Computed values

At the r²SCAN on r²SCAN+rVV10 geometries level, a Cl atom (in Cl2OW; bonded to W; one of 2 alike) of reacted WOCl4 (split into Cl2OW (on Si) and 2 × Cl (on Si)) on bare Si(100), with buckled dimers (p(2×2)) (coverage 0.85 per nm²) (remark: other products may be lower; less sure, as electrons probably drifted into a level that the hole pulls down) shows a Bader charge of Cl (with the core hole, counting its charge) of 0.10 e and an adsorbate's gain of Bader electrons with the core hole (which overstates the charge transfer) of 0.54.
According to r²SCAN on r²SCAN+rVV10 geometries, a Cl atom (in Cl5Ta; bonded to Ta; Cl-Ta 2.26 Å) of reacted TaCl5 (inserted into a surface Si-O bond) on dried a-SiO₂ with strained, exposed Si atoms and 1.4 free OH groups per nm² (surface coverage 0.69 nm⁻²) (remark: one small patch, and a learned potential made the glass; the surface is metastable, as it has a lower form; other products may be lower) has a Bader charge of Cl (ground state) of -0.48 e, a Bader charge of Cl (with the core hole, counting its charge) of 0.12 e and an adsorbate's gain of Bader electrons with the core hole (which overstates the charge transfer) of 0.13.
According to r²SCAN on r²SCAN+rVV10 geometries, a Cl atom (bonded to B) of intact adsorbed BCl3 on (2×2)-O/Ru(0001) (0.25 ML, hcp hollow) (surface coverage 0.99 nm⁻²) (remark: at best metastable, as a reacted form is lower) has a Bader charge of Cl (ground state) of -0.70 e, a Bader charge of Cl (with the core hole, counting its charge) of -0.02 e and an adsorbate's gain of Bader electrons with the core hole (which overstates the charge transfer) of 0.58.
According to r²SCAN on r²SCAN+rVV10 geometries, a Cl atom (bonded to Si, and to Si of the surface; Cl-Si 2.28 Å, Cl-surface Si 2.28 Å) of intact adsorbed SiCl4 on bare β-Si3N4(0001) (coverage 0.67 per nm²) (remark: the surface is metastable, as it has a lower form; at best metastable, as a reacted form is lower) has a Bader charge of Cl (ground state) of -0.72 e, a Bader charge of Cl (with the core hole, counting its charge) of -0.05 e and an adsorbate's gain of Bader electrons with the core hole (which overstates the charge transfer) of 0.27.
According to r²SCAN on r²SCAN+rVV10 geometries, a Cl atom (bonded to Ge; Cl-Ge 2.23 Å) of intact adsorbed GeCl4 on a-Al₂O₃ with OH coverage of 7.2 nm⁻² (surface coverage 0.90 nm⁻²) (remark: one small patch, and a learned potential made the glass; the surface is metastable, as it has a lower form; a bond of the surface opens) has a Bader charge of Cl (ground state) of -0.56 e, a Bader charge of Cl (with the core hole, counting its charge) of 0.09 e and an adsorbate's gain of Bader electrons with the core hole (which overstates the charge transfer) of 0.09.